{"compound": "amorphous Al2O3 with 7.2 F per nm²", "system": "ligand transfer F* + HI → I* + HF, which hands I to a top Al atom (originally bonded to 2 O and 2 F), 1.11 nm² cell", "method": "ωB97M-V//r2SCAN+rVV10", "remark": "not checked against measurements; one patch of a glass that a learned potential made; the surface is metastable, as it has a lower form", "adsorption energy before reaction (negative if bound) [eV]": -0.56, "reaction energy (from the separated reactants to the separated products) [eV]": 0.32, "reaction energy (from the separated reactants to the adsorbed products, before desorption) [eV]": 0.16, "desorption energy of the gaseous product [eV]": 0.15}
{"compound": "α-cristobalite SiO2(101) with a single-silanol density of 4.9 nm⁻²", "system": "reaction O-Al(iBu)2* + H2O → O-Al(iBu)(OH)* + isobutane (co-reactant's ligand exchange; following O-H* + Al(iBu)3 → O-Al(iBu)2* + isobutane; the grafted Al is bonded to one O and one OH of the surface), cell area 1.63 nm²", "method": "HSE06-D3(BJ)//r2SCAN+rVV10 with a CCSD(T) cluster correction", "remark": "not checked against measurements; includes a rearrangement of the surface", "adsorption energy before reaction (negative if bound) [eV]": -0.88}
{"compound": "otherwise saturated Cl/Si(001)-(2×1) surface", "system": "reaction Si3H8(g) → Si3H7* + H* (dissociative adsorption) at the two atoms of one dimer (bare Si and bare Si), cell area 2.36 nm²", "method": "rev-vdW-DF2//r2SCAN+rVV10", "remark": "not checked against measurements", "adsorption energy before reaction (negative if bound) [eV]": -0.75, "reaction energy (from the separated reactants to the product) [eV]": -2.34}
{"compound": "Ge(110) with a full layer of H, one on each top Ge atom", "system": "etch step Cl2(g) → Cl (on a further H) + Cl (on the site's own Ge and its neighbour Ge), with the surface's Ge-Ge (the named bond) and Ge-Ge and Ge-H parted, which frees HCl (the first reaction of Cl2 near the Ge-Ge back bond of (*Ge)(*GeH)GeCl2; once the site has reacted with 1 HCl), 1.36 nm² supercell", "method": "rev-vdW-DF2//r2SCAN+rVV10", "remark": "not checked against measurements", "adsorption energy before reaction (negative if bound) [eV]": -0.30, "reaction energy (from the separated reactants to the product) [eV]": -1.68}
{"compound": "β-phase Si3N4(0001) at coverages of 6.0 NH2 nm⁻² and 6.0 NH nm⁻²", "system": "reaction N-H* + TiCp(NMe2)3 → N-Ti(C5H5)(NMe2)2* + HNMe2 (first ligand exchange), cell area 1.50 nm²", "method": "HSE06-D3(BJ)//r2SCAN+rVV10 with a ωB97M-V cluster correction", "remark": "not checked against measurements", "adsorption energy before reaction (negative if bound) [eV]": -0.87, "reaction energy (from the separated reactants to the separated products) [eV]": -0.13, "reaction energy (from the separated reactants to the adsorbed products, before desorption) [eV]": 0.56}
{"compound": "unmodified (001) face of monoclinic-phase HfO2", "system": "etch step SOCl2(g) → Cl (on 2 Hf) + SOCl (on 2 Hf and 1 O), with the surface's Hf-O parted (SOCl2 breaking its S-Cl bond), 1.06 nm² supercell", "method": "ωB97M-V//r2SCAN+rVV10", "remark": "not checked against measurements; the surface is metastable, as it has a lower form", "adsorption energy before reaction (negative if bound) [eV]": -1.46, "reaction energy (from the separated reactants to the product) [eV]": -3.50}
{"compound": "diamond(111), with one H on each top C atom", "system": "etch step (*C)3CH + HF(g) → (*C)3CF + H2(g) (HF replacing H), 0.88 nm² cell", "method": "HSE06-D3(BJ)//r2SCAN+rVV10", "remark": "not checked against measurements", "adsorption energy before reaction (negative if bound) [eV]": -0.10, "reaction energy (from the separated reactants to the separated products) [eV]": 0.82, "reaction energy (from the separated reactants to the adsorbed products, before desorption) [eV]": 0.76, "desorption energy of the gaseous product [eV]": 0.06}
{"compound": "bare (100) facet of MgO", "system": "ligand transfer O* + WOF4 → O-WOF3* + F*, which hands F to a top Mg atom (originally bonded to 5 O), 1.41 nm² supercell", "method": "ωB97M-V//r2SCAN+rVV10", "remark": "not checked against measurements", "adsorption energy before reaction (negative if bound) [eV]": -2.83, "reaction energy (from the separated reactants to the product) [eV]": -0.38}
{"compound": "pristine rutile TiO2(110)", "system": "etch step NF3(g) → 2 F (each on 1 Ti) + NF (on 1 O), with the surface's Ti-O parted (NF3 breaking its N-F bond), 1.15 nm² supercell", "method": "r2SCAN+rVV10", "remark": "not checked against measurements; sensitive to the slab's thickness", "adsorption energy before reaction (negative if bound) [eV]": -0.50, "reaction energy (from the separated reactants to the product) [eV]": -3.83}
{"compound": "hydroxylated wurtzite ZnO(0001) with 5.6 bridging OH/nm²", "system": "reaction O-ZnMe* + H2O → O-Zn(OH)* + CH4 (co-reactant's ligand exchange; following O-H* + ZnMe2 → O-ZnMe* + CH4; the grafted Zn is bonded to one O and one OH of the surface), 1.08 nm² supercell", "method": "RPBE//r2SCAN+rVV10", "remark": "not checked against measurements; the polar slab has an unscreened field", "adsorption energy before reaction (negative if bound) [eV]": -0.59, "reaction energy (from the separated reactants to the separated products) [eV]": -0.44, "reaction energy (from the separated reactants to the adsorbed products, before desorption) [eV]": -0.36, "desorption energy of the gaseous product [eV]": -0.08}
{"compound": "Si0.5Ge0.5(100), with OH on each dimer's Si and H on its Ge, on alternate sides of the row", "system": "etch step (*GeH)(*Si)2Si(OH) + HCl(g) → (*GeH)(*Si)2SiCl + H2O(g) (HCl replacing OH), at the Si that starts bonded to O at 1.66, Si at 2.35, Si at 2.36 and Ge at 2.47 Å, whose 1.66 Å bond breaks, 1.22 nm² cell", "method": "HSE06-D3(BJ)//r2SCAN+rVV10 with a CCSD(T) cluster correction", "remark": "not checked against measurements; one random arrangement of the alloy", "adsorption energy before reaction (negative if bound) [eV]": -0.40, "reaction energy (from the separated reactants to the separated products) [eV]": -0.25, "reaction energy (from the separated reactants to the adsorbed products, before desorption) [eV]": -0.60, "desorption energy of the gaseous product [eV]": 0.36}